Computed values

(100)-oriented MnCo₃ surface (I4/mmm), 6.9 Å film
functional: PBEsol
average nearest-neighbor distance ⟨dNN⟩: 2.396 Å
vertical distance between the film's topmost and bottommost nuclei: 5.596 Å
smallest interatomic separation: 2.347 Å

Y3Sn2Ge2 (Cmcm)
functional: LDA
average DOS within approximately ±0.4 eV of the Fermi level: 0.388 states/eV per atom

In₂Ga₃Al₂Sb₇ (Imm2), V_Sb[0] (site 3 of 7), 28-atom cell
functional: r²SCAN
average outward relaxation of the first-neighbor shell around the defect: -0.251 Å
largest atomic shift in the host crystal: 1.161 Å

Ca₄Pd₂N (I4/mmm)
functional: rev-vdW-DF2
remark: doubtful: it includes the strain energy of another functional's geometry
enthalpy of formation: -0.67 eV per atom

BaIrSbO₆ (P312)
functional: r²SCAN
maximum atom-resolved spin moment: 0.979 μ_B

ZrV₃N₄ (Pm-3m)
functional: v2-sregTM
optical reflectivity at a wavelength of 589 nm: 53.28 %
real part of the complex refractive index at 589 nm: 1.102
extinction coefficient κ (λ = 589 nm): 2.240
real part of the complex refractive index at 193 nm: 1.865
extinction coefficient κ (λ = 193 nm): 1.734

Pb₆TeSe₃Br₄ (P1)
functional: r²SCAN
average volume per atom: 35.9 Å³/atom

CaMg4Ag2 (P42/mnm), neutral Ca vacancy, 28-atom cell
functional: AM05
average DOS within approximately ±0.4 eV of the Fermi level: 0.401 states/eV per atom

RbICl (P-1)
functional: PBEsol
enthalpy of formation: -1.43 eV per atom

baddeleyite-type TaNO, La_Ta, 1 in 8
functional: r2SCAN+rVV10
remark: doubtful: it includes the strain energy of another functional's geometry
substitution energy: 2.77 eV

MoSCl₃ (P-1), Se_Cl (site 2 of 3), 1 in 24
functional: rVV10
net μ_spin per cell: 7 μ_B
maximum atom-resolved spin moment: 0.745 μ_B

ScTiNi₄Al₂ (P4/mmm), Si_Al (14-fold site), 1 in 8
functional: LDA
remark: doubtful: it includes the strain energy of another functional's geometry
substitution energy: -0.12 eV

Zr₃Fe₂Rh (P4/mmm)
functional: SevenNet-l3i5 (machine-learned potential)
bulk modulus B0: 160 GPa

Ca4Sn2N (I41/amd), (001) surface, 7.2 Å film
functional: PBEsol
surface energy σ: 0.67 J m-2

(110)-oriented Ti₂Ru₃Al surface (P4/mmm), 8.6 Å film
functional: r²SCAN
workfunction: 4.59 eV

HfZr₂Pd₄As₄ (P1), Zrᵢ[0], 33-atom cell, from the pure elements
functional: r2SCAN+SOC
remark: doubtful: it includes the strain energy of another functional's geometry
defect formation energy: -1.63 eV